1. Co₃Mo (P6₃/mmc, #194), constrained to the Co₃Ni lattice: TPSS electronic density of states near the Fermi level (within about 0.2 eV) 0.669 states/eV per atom, near-EF spin polarization -5.83 %, largest on-site spin moment 0.370 μB
2. BaAuZn₂Ge (I4mm, #107): HSE06 electronic density of states near the Fermi level (within about 0.2 eV) 0.302 states/eV per atom
3. ZrCuSi (P63/mmc): r2SCAN electronic density of states near the Fermi level (within about 0.2 eV) 0.450 states/eV per atom
4. Ca2WInO6 (Fm-3m), at 4 GPa: r2SCAN (remark: doubtful: the average over energy may be far from the value at the Fermi level itself, and can even change the other way) electronic density of states near the Fermi level (within about 0.2 eV) 0.719 states/eV per atom
5. TiNi2Zn (P4/mmm): PBEsol electronic density of states near the Fermi level (within about 0.2 eV) 0.844 states/eV per atom, mean carrier speed at the Fermi energy 2.892 10⁵ m/s
6. CrZrTaC₃ (Imm2, #44): r2SCAN electronic density of states near the Fermi level (within about 0.2 eV) 0.260 states/eV per atom, near-EF spin polarization 40.15 %, largest on-site spin moment 2.607 μB
7. Mn₂C (I4/mcm, #140): LDA electronic density of states near the Fermi level (within about 0.2 eV) 1.194 states/eV per atom, largest on-site spin moment 0.000 μB
8. Ni₂Ag₂Cu₃Al₃ (Cm, #8), at 9 gigapascals: LDA electronic density of states near the Fermi level (within about 0.2 eV) 0.370 states/eV per atom
9. Ti6P2O (C2/m): HSE06 electronic density of states near the Fermi level (within about 0.2 eV) 0.401 states/eV per atom
10. NaTaF₃ (Imma, #74), constrained to the NaVF₃ lattice: N12 (remark: doubtful: a missing or small moment may come from starting with too little spin, or none) electronic density of states near the Fermi level (within about 0.2 eV) 1.103 states/eV per atom
11. YFeB (P4/nmm, #129), (001) in-plane biaxial strain of +3%: PBEsol+SOC electronic density of states near the Fermi level (within about 0.2 eV) 1.070 states/eV per atom, largest on-site spin moment 0.020 μB
12. Y2Pt6B (Fm-3m): SCAN electronic density of states near the Fermi level (within about 0.2 eV) 0.618 states/eV per atom
13. Fe₂CoGe (F4̄3m, #216), uniaxially strained by +2% along [001]: PBEsol+SOC electronic density of states near the Fermi level (within about 0.2 eV) 0.495 states/eV per atom, largest on-site spin moment 2.620 μB, maximum on-site orbital magnetic moment (absolute value) 0.052 μB
14. TiVCu (Cmmm, #65): optB88-vdW electronic density of states near the Fermi level (within about 0.2 eV) 1.038 states/eV per atom
15. VNi₂Si (P2₁/m, #11), at 10 gigapascals: r2SCAN electronic density of states near the Fermi level (within about 0.2 eV) 0.600 states/eV per atom
16. InGaB₄ (Immm, #71): r2SCAN electronic density of states near the Fermi level (within about 0.2 eV) 0.205 states/eV per atom
17. Co₂AlSi₂ (P3̄m1, #164), (0001) in-plane biaxial strain of -3%: PBEsol electronic density of states near the Fermi level (within about 0.2 eV) 0.260 states/eV per atom, ΔE vs. the undeformed cell 27.09 meV atom⁻¹, direction-averaged in-plane stress σip (positive for tension) -12.35 GPa
18. ThFe₂Si₂ (I4/mmm, #139), uniaxially strained by -1.2% along [100]: r2SCAN electronic density of states near the Fermi level (within about 0.2 eV) 0.601 states/eV per atom, ΔE vs. the undeformed cell 1.539 meV atom⁻¹, uniaxial stress σ (positive in tension) -2.637 GPa
19. YAu (Cmcm, #63): HSE12s electronic density of states near the Fermi level (within about 0.2 eV) 0.637 states/eV per atom, mean carrier speed at the Fermi energy 4.045 10⁵ m/s
20. W₂RuCo₅ (Amm2, #38), uniaxially strained by +3% along [010]: r2SCAN electronic density of states near the Fermi level (within about 0.2 eV) 0.871 states/eV per atom, ΔE vs. the undeformed cell 12.85 meV atom⁻¹, uniaxial stress σ (positive in tension) 10.99 GPa
21. FeCo7 (Pmmm): LAK electronic density of states near the Fermi level (within about 0.2 eV) 0.547 states/eV per atom, near-EF spin polarization -58.97 %, largest on-site spin moment 2.940 μB
22. PdAu₃Sn₆ (P3m1, #156), (0001) in-plane biaxial strain of -2.4%: r²SCAN+rVV10 (remark: doubtful: the average over energy may be far from the value at the Fermi level itself, and can even change the other way) electronic density of states near the Fermi level (within about 0.2 eV) 0.409 states/eV per atom
23. Mg₂TiAl (P4/mmm, #123): PBEsol electronic density of states near the Fermi level (within about 0.2 eV) 0.584 states/eV per atom, mean carrier speed at the Fermi energy 3.743 10⁵ m/s, G_VRH 47.08 GPa, VRH Young's modulus 116.2 GPa, single-crystal elastic constant C11 105.2 GPa, single-crystal elastic constant C12 72.03 GPa
24. Fe₃Co₃Cu₄ (P3m1, #156), constrained to the Fe₃Co₃Pd₄ lattice: r²SCAN+rVV10 electronic density of states near the Fermi level (within about 0.2 eV) 0.801 states/eV per atom, near-EF spin polarization -61.82 %, largest on-site spin moment 3.057 μB
25. Pt₃Ni₄Cu (I4/mmm, #139), at 5 gigapascals: AM05+SOC electronic density of states near the Fermi level (within about 0.2 eV) 1.576 states/eV per atom, largest on-site spin moment 0.421 μB, maximum on-site orbital magnetic moment (absolute value) 0.068 μB
26. Ta2Ir5Co (Amm2), -1% biaxial strain in the (001) plane: r²SCAN-L electronic density of states near the Fermi level (within about 0.2 eV) 0.482 states/eV per atom
27. PdAu6Sn (I4/mmm): HSE06 electronic density of states near the Fermi level (within about 0.2 eV) 0.228 states/eV per atom
28. Nb2CS2 (R-3m), -0.8% uniaxial strain along [11-20]: vdW-DF2 electronic density of states near the Fermi level (within about 0.2 eV) 0.332 states/eV per atom
29. Bi2Te3-type indium sesquitelluride: r²SCAN+D3(BJ) electronic density of states near the Fermi level (within about 0.2 eV) 0.225 states/eV per atom
30. NiPtBi3 (P21/m), -0.75% uniaxial strain along [001]: HSE06 electronic density of states near the Fermi level (within about 0.2 eV) 0.426 states/eV per atom, ΔE vs. the undeformed cell 0.002 meV atom⁻¹, uniaxial stress σ (positive in tension) -0.201 GPa
31. NbPtCu₄ (F4̄3m, #216): BLYP electronic density of states near the Fermi level (within about 0.2 eV) 0.591 states/eV per atom
32. AgCd (Pm3̄m, #221), (001) in-plane biaxial strain of +0.75%: SCAN electronic density of states near the Fermi level (within about 0.2 eV) 0.247 states/eV per atom, mean carrier speed at the Fermi energy 15.71 10⁵ m/s, ΔE vs. the undeformed cell 0.583 meV atom⁻¹, direction-averaged in-plane stress σip (positive for tension) 0.596 GPa